Simulation summary

Formula & Symmetry & System & Theory & ¹⁴N HFC principal value A$_{ii}$ (lowest in magnitude) [MHz] & ¹⁴N HFC principal value A$_{ii}$ (second largest in magnitude) [MHz] & Largest-magnitude principal component of the nitrogen-14 hyperfine interaction [MHz] & Core-polarization contribution to the ¹⁴N isotropic hyperfine coupling constant [MHz] \\
\hline
β-Si3N4 & P63/m & vacancy of N, charge 0, spin 1/2, on the N site with 3 Si at a mean 1.73 Å, about Cs symmetry, nucleus: N with 3 Si at 1.73 to 1.74 Å, 1.74 Å from the atom with the most spin, mean of 2 alike & HSE06 & 15.5 & 15.7 & 22.4 & -1.77 \\